Calculated properties

SiMe2(NMe2)2 adsorbed on chlorinated monoclinic HfO2(-111), with 2.3 terminal Cl and 6.9 bridging Cl per nm², coverage 0.76 per nm², intact | HSE06-D3//r2SCAN+rVV10 (remark: not checked against measurements) | E_ads (negative for stable adsorption) -0.65 eV